Simulation summary

r2SCAN+U+rVV10 gives Rb$_{2}$TlMoCl$_{6}$ (P2$_{1}$/m) a calculated smallest valence-to-conduction band separation at the same k-point of 3.47 eV and a calculated electronic band gap E$_{g}$ with SOC included of 3.23 eV.

DFT (r2SCAN) gives PuMnGe (P6$_{3}$/mmc) a real permittivity ε′ at 633 nm of 8.2 and an imaginary permittivity ε″ at 633 nm of 19.

DFT (r2SCAN) gives LaZnAl (Pnma) an imaginary part of the interband dielectric function at 3 eV of 12 and an imaginary part of the interband dielectric function at 5 eV of 7.6.

DFT (r2SCAN) gives Sc$_{6}$OsZn$_{5}$ (Cmmm) a Fermi-level DOS projected onto Sc 3d orbitals (per eV per Sc atom) of 0.88, a Fermi-level DOS projected onto Os 5d orbitals (per eV per Os atom) of 0.20 and a Fermi-level DOS projected onto Zn 3d orbitals (per eV per Zn atom) of 0.017.

DFT (r2SCAN) gives Ba3In2Sn9 (Immm) a L* of 84, a colour parameter a* of 2, a b* coordinate in CIELAB colour space of 2 and a chroma C* of 3.

DFT (r2SCAN) gives lanthanum orthophosphate (I4$_{1}$/a) an in-plane (ab) hole effective mass of 2.9 m₀ and a hole effective mass along [001] of 5.7 m₀.

r2SCAN+rVV10 predicts that PbPaCl$_{6}$ (P-31c) has an electron density-of-states effective mass of 5.5 m₀, an effective density of states in the conduction band at 300 K of 3.3e+20 cm^-3, a gap to the next-higher conduction band in the same spin channel of 0.00 eV, an opposite-spin CB edge relative to the overall CB minimum of 0.38 eV, a density-of-states mass m$_{d}$* for holes of 26 m₀ and an effective valence band density of states (300 K) of 3.4e+21 cm^-3.

hybrid DFT (HSE06) predicts that K2AcPuS4 (P2/m) has a calculated smallest valence-to-conduction band separation at the same k-point of 2.48 eV.